DFT results

r2SCAN+rVV10 and r2SCAN gives trigonal Sr₃TeS₂ (space group P3̄m1) an electron Frohlich coupling of 1.61, an electron polaron binding of 50 meV, an electron polaron mass of 0.56 m_e, a hole Frohlich coupling of 2.26, a hole polaron binding of 71 meV and a hole polaron mass of 1.4 m_e.

r2SCAN+rVV10 and r2SCAN predicts that orthorhombic Sr₂ZnP₂ (space group Ibam) has an electron Frohlich coupling of 1.14, an electron polaron binding of 39 meV, an electron polaron mass of 0.77 m_e, a hole Frohlich coupling of 1.16, a hole polaron binding of 40 meV and a hole polaron mass of 0.76 m_e.